Simulation summary

Formula  Case  Theory  Remark  Result
amorphous Ga2O3  Ga atom (bonded to 4 O; 3.79 Å from the defect) at interstitial H (charge -1; as a hydroxyl; nearest metals Ga at 2.0 Å, Ga at 2.5 Å, Ga at 2.5 Å, Ga at 3.1 Å and Ga at 3.7 Å)  r²SCAN  such values missed their lab check; a learned potential made the glass; metals trap two of the electrons, and in HSE06 such forms are almost never as stable as charge +1  quadrupole interaction constant C_Q of the ⁷¹Ga nucleus -17.1 MHz; asymmetry parameter η of the electric field gradient tensor 0.34
low-density non-crystalline InGaZnO₄ (mass density 5.24 g/cm³)  Ga atom (bonded to 4 O at 1.83 to 1.89 Å), undefected host, quenched structure no. 8  r²SCAN  such values missed their lab check; a learned potential made the glass  quadrupole interaction constant C_Q of the ⁷¹Ga nucleus 15.6 MHz; asymmetry parameter η of the electric field gradient tensor 0.69
amorphous phase of In-Ga-Zn-O with 1:3:2 cation stoichiometry  Ga atom (with a share of the trapped electrons; neighbours O at 1.88, 1.91 and 1.91 Å; nearest metal In at 2.60 Å; 4.47 Å from the defect) at interstitial H (charge -1; as a hydroxyl; nearest metals Zn at 2.4 Å, In at 2.7 Å, Ga at 2.7 Å, Zn at 2.7 Å and In at 2.8 Å)  HSE06 on r2SCAN geometries  such values missed their lab check; a learned potential made the glass; metals trap two of the electrons, and in HSE06 such forms are almost never as stable as charge +1; includes a lasting rearrangement of the glass  quadrupole interaction constant C_Q of the ⁷¹Ga nucleus -13.7 MHz; asymmetry parameter η of the electric field gradient tensor 0.59
amorphous phase of In-Ga-Zn-O with 1:2:1 cation stoichiometry  Ga atom (bonded to 5 O; 2.72 Å from the defect) at an O vacancy (charge 0; the missing O was bonded to 1 Ga and 3 Zn; nearest metals Zn at 1.5 Å, Zn at 1.6 Å, Zn at 1.6 Å, Ga at 2.7 Å and In at 3.5 Å)  HSE06 on r2SCAN geometries  such values missed their lab check; a learned potential made the glass  quadrupole interaction constant C_Q of the ⁷¹Ga nucleus 26.0 MHz
amorphous phase of In-Ga-Zn-O with 3:2:1 cation stoichiometry  Ga atom (bonded to 4 O at 1.79 to 1.94 Å), undefected host, quenched structure no. 2  r²SCAN  such values missed their lab check; a learned potential made the glass  quadrupole interaction constant C_Q of the ⁷¹Ga nucleus 23.5 MHz; asymmetry parameter η of the electric field gradient tensor 0.32
amorphous indium gallium oxide with an atomic In:Ga ratio of 1:1  Ga atom (with a share of the trapped electrons; neighbours O at 1.84, 1.91 and 1.92 Å; nearest metal In at 2.62 Å; 1.52 Å from the defect) at an O vacancy (charge 0; the missing O was bonded to 2 In and 1 Ga; nearest metals Ga at 1.5 Å, In at 1.7 Å, In at 2.7 Å, Ga at 3.1 Å and Ga at 3.2 Å)  LAK on r2SCAN geometries  such values missed their lab check; a learned potential made the glass  quadrupole interaction constant C_Q of the ⁷¹Ga nucleus -19.0 MHz; asymmetry parameter η of the electric field gradient tensor 0.26
amorphous phase of In-Ga-Zn-O with 2:2:1 cation stoichiometry  Ga atom (bonded to 4 O at 1.82 to 1.87 Å) (the higher in coupling of 2 such), undefected host, quenched structure no. 8  r²SCAN  such values missed their lab check; a learned potential made the glass  quadrupole interaction constant C_Q of the ⁷¹Ga nucleus 19.6 MHz; asymmetry parameter η of the electric field gradient tensor 0.52